{"formula": "HfZrSi2O8", "sg": "I-4m2", "case": "neutral Si vacancy (site 1 of 2), 36-atom cell, from the pure elements", "xc": "DFT (LDA)", "remark": "doubtful: it includes the strain energy of another functional's geometry", "energy of formation [eV]": 15.98}
{"formula": "trigonal Pb3SiGe2C6", "sg": "P31m", "case": "neutral C vacancy defect (Vac_C) (next to 1 Ge and 3 Pb), 36-atom supercell, elemental reference states", "xc": "DFT-PBE", "energy of formation [eV]": -1.28}
{"formula": "SnPtS2Se2", "sg": "P2/m", "case": "neutral Pt-on-Se antisite, 24-atom cell, from the pure elements", "xc": "PET-MAD-S 1.6+D3(BJ) (machine-learned potential)", "energy of formation [eV]": 1.80}
{"formula": "orthorhombic BaPbZr2O6", "sg": "Amm2", "case": "neutral O vacancy defect (Vac_O) (site 3 of 4), 30-atom supercell, elemental reference states", "xc": "DFT (LDA)", "remark": "doubtful: it includes the strain energy of another functional's geometry", "energy of formation [eV]": 5.43}
{"formula": "rhombohedral Ga4C3", "sg": "R-3m", "case": "neutral interstitial C (C_i), 28-atom cell, C-rich growth conditions", "xc": "PET-MAD-S 1.6 (machine-learned potential)", "energy of formation [eV]": 3.60}
{"formula": "stishovite (SiO2)", "case": "neutral O vacancy defect (Vac_O), 24-atom cell, Si-rich growth conditions", "xc": "DFT-r2SCAN", "energy of formation [eV]": 2.60}
{"formula": "trigonal HfSSe", "sg": "P3m1", "case": "neutral S vacancy defect (Vac_S) (site 2 of 3), 36-atom supercell, elemental reference states", "xc": "MACE-MPA-0+D3(BJ) (machine-learned potential)", "energy of formation [eV]": 3.85}
{"formula": "cubic CdF2", "case": "neutral interstitial Cu atom (Cu_i), 24-atom cell, F-rich growth conditions", "xc": "r2SCAN+rVV10", "remark": "doubtful: it includes the strain energy of another functional's geometry", "energy of formation [eV]": 2.72}